First-principles data

When W2MoSi6 (C222) (+1% biaxial strain in the (001) plane, other dimensions held) is calculated with GGA-PBE, the strain energy is 3.952 meV/atom and the mean biaxial stress (tension positive) is 4.636 GPa.

When ScSbS3 (#8) (P = 1 GPa) is calculated with PBE+D3(BJ), the a is 12.79 Å, the unit-cell parameter b is 3.562 Å, the unit-cell parameter c is 8.817 Å, the density is 4.347 g/cm^3, the ⟨dNN⟩ is 2.537 Å and the average distance from the S site to the atoms in its nearest-neighbour shell is 2.714 Å.

We ran SevenNet-l3i5 (machine-learned potential) on Li2TaNbO6 (#148) ([1-100] axis strained uniaxially by +0.75%) and found that its mean atomic volume is 11.1 Å³ per atom.

We ran GGA-PBE on ZrSi2N4 (Pm) (-2.4% uniaxial strain along [010]) (remark: doubtful) and found that its reciprocal of the direction-averaged inverse hole effective mass is 1.403 mₑ.

When VSnS4 (#65) (P = 1.5 GPa) is calculated with GGA-PBEsol, the magnetic moment is 0.17 μ_B/atom.

Measurements on SiO2 (P3221) find a band gap of 9.0 eV (quartz, approximate). When quartz (silicon dioxide) (#154) is calculated with HSEsol, the calculated band gap Eg is 7.57 eV.

We ran PW91 on a two-dimensional (2D) nanosheet of CdSn3O4 (remark: doubtful) and found that its CBM depth below vacuum is 2.77 eV.

When PtCoNiAl (#99) (in the TiCoNiAl lattice) is calculated with GGA-PBE, the D(E) averaged from about 0.2 eV below to about 0.2 eV above EF is 1.059 states/eV per atom, the mean Fermi speed is 1.915 10⁵ m/s, the DOS spin polarization near EF is -52.17 %, the maximum site-projected spin moment is 1.332 μB, the Drude ħω_p (rms average over x, y and z) is 3.789 eV and the in-plane Drude plasma frequency is 4.121 eV.

We ran SevenNet-l3i5 (machine-learned potential) on RuCo2Ni3Si3 (#38) (remark: doubtful: it relaxed to a cell whose proportions differ from the given one's by over 8%) and found that its lowest zone-center optical phonon frequency (negative if imaginary) is 108.2 cm⁻¹.

We ran GGA-PBE on MnRu15Al4 (#123) and found that its mean atomic volume is 13.8 Å³ per atom.

We ran MEAM (force field) on L10 CoNi and found that its bulk elastic modulus is 207 GPa.

We ran GGA-PBEsol on NbRuCoAl (#99) ([001] axis strained uniaxially by +2%) and found that its lowest zone-center optical phonon frequency (negative if imaginary) is 159.2 cm⁻¹.

We ran r2SCAN+rVV10 on manganese bromide (#12) ((001) in-plane biaxial strain of +0.8%) (remark: doubtful) and found that its me* is 1.72 mₑ.

When Se3Cl2 (#14) ([100] axis strained uniaxially by -2.4%) is calculated with HSE06@PBE, the calculated band gap Eg is 2.33 eV.

We ran SCAN on a two-dimensional (2D) nanosheet of SnPtSe4 and found that its E_form is -0.43 eV atom⁻¹.

When Cs2HfCl3Br3 (#160) (P = 3 GPa) is calculated with MACE-MPA-0 (machine-learned potential), the mean atomic volume is 30.7 Å³ per atom.